First-principles data

Formula & Case & Functional & Remark & Result \\
\hline
N in place of Ge or Si at the interface of Si0.5Ge0.5 on Si(110) & 1.19×10¹⁴ per cm² & HSE06 & another sort of site lies lower; the alloy is an ordered stand-in & energy relative to the main interface site (in place of Si, in the interior of Si) 0.10 eV; energy relative to the main interface site (in place of Si, in the first atomic layer of Si) 0.00 eV; energy relative to the main interface site (in place of Ge, in the interior of Si0.5Ge0.5) -0.01 eV \\
Se in place of Ge at the interface of GaAs on Ge(110) & 1.46×10¹⁴ per cm² & r²SCAN & - & energy relative to the main interface site (in place of Ge, in the interior of Ge) 0.30 eV; energy relative to the main interface site (in place of Ge, in the fourth atomic layer of Ge) 0.29 eV; energy relative to the main interface site (in place of Ge, in the second atomic layer of Ge) 0.28 eV; energy relative to the main interface site (in place of Ge, in the first atomic layer of Ge) 0.00 eV \\
As substituting for Si at the type-A CoSi$_{2}$(111)/Si(111) interface & 1.95·10¹⁴ at./cm² & r²SCAN & the contact is strongly strained; an idealized interface; this method failed its lab check & energy relative to the main interface site (in place of Si, in the interior of CoSi2) 0.51 eV \\
Si-site N at the interface of TiSi$_{2}$(311) (C54 structure) with silicon (111) & 1.3·10¹⁴ at./cm² & HSE06 & another sort of site lies lower; the contact is strongly strained; an idealized interface; the same calculation in r2SCAN failed its lab check & energy relative to the main interface site (as an interstitial, in the interface) -0.45 eV; energy relative to the main interface site (in place of Si, in the first atomic layer of C54-TiSi2) 0.00 eV; energy relative to the main interface site (in place of Si, in the interior of C54-TiSi2) 2.27 eV \\
C49-TiSi$_{2}$(010)/Si$_{0.5}$Ge$_{0.5}$(001) contact with La replacing Ti at the interface & 1.62·10¹⁴ at./cm² & r²SCAN & a lone dopant may differ; an idealized interface; this method failed its lab check & energy relative to the main interface site (in place of Ti, in the second atomic layer of C49-TiSi2) 0.00 eV; energy relative to the main interface site (in place of Ti, in the interior of C49-TiSi2) 3.54 eV \\
In substituting for Si at the ZrSi$_{2}$(010)/Si(001) interface & 1.69·10¹⁴ at./cm² & r²SCAN & the contact is strongly strained; an idealized interface; this method failed its lab check & energy relative to the main interface site (in place of Si, in the interior of Si) 0.83 eV; energy relative to the main interface site (in place of Si, in the seventh atomic layer of Si) 0.80 eV; energy relative to the main interface site (in place of Si, in the third atomic layer of Si) 0.42 eV; energy relative to the main interface site (in place of Si, in the second atomic layer of Si) 0.23 eV; energy relative to the main interface site (in place of Si, in the first atomic layer of Si) 0.42 eV; energy relative to the main interface site (in place of Si, in the second atomic layer of ZrSi2) 0.00 eV \\
Al$_{0.25}$Ga$_{0.75}$As/GaAs(001) heterostructure with an interfacial As atom replaced by Bi & 1.56·10¹⁴ at./cm² & r²SCAN & - & energy relative to the main interface site (in place of As, in the interior of GaAs) 0.00 eV; energy relative to the main interface site (in place of As, in the eighth atomic layer of GaAs) 0.00 eV; energy relative to the main interface site (in place of As, in the fourth atomic layer of GaAs) 0.00 eV; energy relative to the main interface site (in place of As, in the second atomic layer of GaAs) 0.00 eV; energy relative to the main interface site (in place of As, in the first atomic layer of Al0.25Ga0.75As) 0.09 eV; energy relative to the main interface site (in place of As, in the interior of Al0.25Ga0.75As) 0.10 eV \\
substitutional Mo on the Ni site at the NiGe(001)/Ge(001) interface & 1.03·10¹⁴ at./cm² & HSE06 & the contact is strongly strained; an idealized interface; the same calculation in r2SCAN failed its lab check & energy relative to the main interface site (in place of Ni, in the fifth atomic layer of NiGe) 0.00 eV; energy relative to the main interface site (in place of Ni, in the interior of NiGe) 0.74 eV \\